Computed values

At the G0W0@r2SCAN level, trigonal Lu2O2S [#164] shows a calculated smallest vertical QP gap minus fundamental QP gap (G₀W₀ without e–h interaction) of 0.04 eV.
At the DFT (r2SCAN) level, a neutral vacant aluminum site in orthorhombic SrCaAl4O8 [#44] shows a change in net magnetic moment per vacancy of 1 Bohr magnetons.
According to r2SCAN+rVV10, monoclinic In2HfS3 [#11] has a G of 14 GPa.
According to DFT (r2SCAN), C14 TaMn2 (treated as non-magnetic) has a mass density of 12.54 g cm⁻³, a cohesive energy of 4.71 eV per atom and a DOS at EF of 1.564 per eV per atom.
According to r2SCAN+U, PbMg3V16O36 [I4] has a volume per atom of 11.7 A^3/atom.
According to DFT (r2SCAN), orthorhombic K2AsP2 [#69] has a DOS effective mass of electrons mde of 2.42 m_0, a m*_DOS,h of 0.79 m_0, an averaged hole mass from the r2SCAN meta-GGA of 0.72 m_0, a smallest splitting between the lowest and next conduction bands near the conduction band minimum of 0.05 eV, a lightest principal electron mass of 0.55 m_0 and a maximum directional electron effective mass of 3.38 m_0.
At the r2SCAN+rVV10 level, MgCdTe2 [Pmn21] shows a bulk modulus B0 of 40 GPa.
According to a hydrogen-like model (on r2SCAN's band mass), interstitial Na in BaSr3Ti4O12 [I4mm] (remark: a hydrogen-like estimate) has a donor ionization energy of 0.00 eV and a deepest defect transition level, from the nearer of the VBM and CBM of 0.00 eV.
According to r2SCANh, trigonal Ca7HgSi8Te8O48 [#149] has a ΔEf of -2.21 eV per atom.
According to DFT (r2SCAN), the (201) surface plane of orthorhombic TbPt2CuGa2 [#65] has a workfunction of 4.29 eV.
At the DFT (r2SCAN) level, the (10-2) surface plane of monoclinic Mg4Mo2O9 [#15] shows a semi-local DFT electron affinity (EA) of 4.05 eV and a semilocal ionisation potential IP = E_vac − EV of 4.50 eV.
At the r2SCAN+rVV10 level, cubic Cu2HfGa [#225] shows a net spin moment of 0.00 μB per atom.
At the r2SCAN+rVV10 level, triclinic ZnC6O3NH14Cl [#2] shows a net spin moment of 0.00 μB per atom.
According to DFT (r2SCAN), cubic CrIr3 [#221] has a ΔEf of -0.25 eV per atom.
According to r2SCANh, Cd3ZnS4 [P-43m] has a calculated minimum direct energy gap of 2.34 eV, a calculated energy gap including spin-orbit interaction of 2.32 eV, a mass density of 4.64 g cm⁻³ and a ΔE vs. competing phases of 14 meV per atom.
According to r2SCANh, trigonal Y8Sc18SnN27 [#164] has a volume per atom of 12.3 A^3/atom.
According to the study of a defect in HSE06 (with r2SCAN's lattice and size correction), Cl on N's site in Ca4ZrN4 [P-1] has a donor level below the CBM (HSE06) of 0.38 eV and a distance of the deepest charge transition level from the closer band edge, calculated with HSE06 of 0.43 eV.
At the r2SCAN+rVV10 level, tetragonal RbAlF4 [#127] shows a net spin moment of 0.00 μB per atom.
According to r2SCAN+rVV10, orthorhombic InVO4 has a self-trapped electron level depth of 1.40 eV, an electron self-trapping energy of 0.48 eV and a depth of the self-trapped electron level on V of 1.40 eV.
At the r2SCANh level, triclinic Sr4Sn11MoO16 [#1] (remark: the magnetic order is undecided) shows a net spin moment of 0.00 μB per atom.
According to evGW0 from r2SCAN, cubic K2Pb2O3 [#199] has an Eg^dir (evGW₀) of 3.14 eV.
At the DFT (r2SCAN) level, the (010) surface of AgMg4Ti5O16 [P1] shows an E_surf of 1.05 J m⁻².
At the a fit to the RPA's screening (on r2SCAN's bands) level, monoclinic MgIn2GeN4 [#7] shows an inverse range of the dielectric screening of 1.34 Å⁻¹.
According to r2SCAN+rVV10, the (20-23) surface plane of hexagonal CePdAs [#194] has an E_surf of 1.39 J m⁻².